CoI2* dissociation to CoI* + I* on the CoSi(100) surface exposing both Co and Si by rev-vdW-DF2 => length of the breaking Co-I bond in the transition state 4.49 Å, absolute value of the transition-state imaginary frequency, frozen slab 26 cm-1, net Bader charge of the adsorbate at the transition state -0.77 e, change in forward activation energy on including zero-point energy -0.01 eV